{"compound": "AsS3Tl3", "space_group": "R3m", "system": "-1% biaxial strain in the (11-20) plane", "method": "DFT-PBEsol", "cell parameter along the c axis [angstrom]": 6.905, "D_calc [g/cc]": 7.327, "mean nearest-neighbor separation [angstrom]": 2.581, "d_min(As–first shell) [angstrom]": 2.266, "longest As bond length in the first coordination shell [angstrom]": 2.271, "relative change in the (11-20) interplanar spacing [%]": 0.935, "measured": "unstrained AsS3Tl3 (ellisite, R3m): a = 9.57, c = 6.99 Å (synthetic), density = 7.1 g/cm³ (synthetic)"}
{"compound": "Ba3Ca", "space_group": "Pm-3m", "method": "DFT-PBE", "remark": "doubtful", "DOS near E_F (about ±0.2 eV) [states/eV per atom]": 1.859, "⟨v_F⟩ [10⁵ m/s]": 1.870}
{"compound": "N2RuZr", "space_group": "R-3m", "system": "-1% biaxial strain in the (0001) plane", "method": "DFT-PBE", "lattice parameter a [angstrom]": 3.285, "cell parameter along the c axis [angstrom]": 13.57, "D_calc [g/cc]": 8.657, "mean nearest-neighbor separation [angstrom]": 2.187, "d_min(N–first shell) [angstrom]": 2.165, "longest N bond length in the first coordination shell [angstrom]": 2.253}
{"compound": "HfO8Ti2Zr", "space_group": "Pm", "system": "-0.8% biaxial strain in the (001) plane", "method": "DFT-PBE", "computed bandgap [eV]": 3.33}
{"compound": "HgTe", "space_group": "P3221", "system": "at 1 GPa", "method": "PBE0@PBE", "computed bandgap [eV]": 1.45, "measured": "HgTe (zincblende, F-43m) at ambient pressure: band gap = 0.0 eV (298 K, zero-gap, direct)"}
{"compound": "Al4Ga3Sb5As2", "space_group": "R3m", "method": "PET-OMat-S (machine-learned potential)", "lowest optical-branch frequency at the BZ center (negative for an imaginary mode) [cm^-1]": 28.28}
{"compound": "Cd2GaTaBi4", "space_group": "Pmm2", "method": "DFT-PBEsol", "computed bandgap [eV]": 0.00}
{"compound": "CaO6PbTi2", "space_group": "P4/mmm", "system": "at 2 GPa", "method": "DFT-PBEsol", "ΔV/V [%]": -1.022}
{"compound": "WCr2Si6", "space_group": "C222", "system": "+1% biaxial strain in the (001) plane", "method": "DFT-PBEsol", "mean atomic volume [Å3/atom]": 12.4}
{"compound": "Mn2PdAu", "space_group": "Fm-3m", "method": "rVV10", "remark": "not the ground state", "net magnetic moment μ [Bohr magnetons per atom]": 2.12}
{"compound": "MgHgSeTe", "space_group": "R3m", "method": "DFT-PBEsol", "isotropic shear modulus μ (Hill approximation) [GPa]": 13.63, "Young's modulus (Voigt–Reuss–Hill average) [GPa]": 36.91, "C11 [GPa]": 69.42, "C12 [GPa]": 35.74, "C13 [GPa]": 27.48}
{"compound": "aluminium nitride (AlN)", "space_group": "F-43m", "system": "+1% biaxial strain in the (111) plane", "method": "DFT-r2SCAN", "lowest optical-branch frequency at the BZ center (negative for an imaginary mode) [cm^-1]": 644.2}